First-principles data

rVV10 run on WMo2SnS8 (P-6m2), neutral S vacancy (site 1 of 4), 48-atom cell, from the pure elements finished: formation enthalpy = 3.68 eV
HSE06 run on BeTlBr3 (C2/m, #12) finished: lattice parameter a = 11.75 Å, lattice parameter b = 9.346 Å, c = 5.887 Å, density ρ = 4.678 g/cm3, ⟨dNN⟩ = 2.389 Å, lattice parameter β (conventional cell) = 95.75 degrees
PET-OMat-S (machine-learned potential) run on Pd2P (Fm-3m) finished: lowest optical phonon frequency at Γ (imaginary shown as negative) = 155.4 cm-1
HSE06+D3(BJ) run on TiHfS4 (C2/m, #12) finished: calculated Eg = 1.13 eV
r²SCAN run on La2RhPt3Si4 (P-4m2, #115), Ni_Si defect (site 3 of 3), 6.25% Ni doping (remark: doubtful: the average over energy may be far from the value at the Fermi level itself, and can even change the other way) finished: electronic DOS in a window of about ±0.4 eV centered on the Fermi energy = 0.482 states/eV per atom
HSEsol run on Cu2SnS3 (Imm2), (010) surface, 5.7 Å film (remark: doubtful: this k-mesh is coarse for a metal) finished: CBM depth below vacuum = 4.47 eV
vdW-DF2 run on InGa6As4Sb3 (P1, #1), Sb_Ga⁰ defect (site 2 of 6), 28-atom supercell, referenced to the pure elements (remark: doubtful: it includes the strain energy of another functional's geometry) finished: formation enthalpy = 2.54 eV
HSE06 run on Y3SeS2 (P-3m1, #164) finished: electronic DOS in a window of about ±0.4 eV centered on the Fermi energy = 0.419 states/eV per atom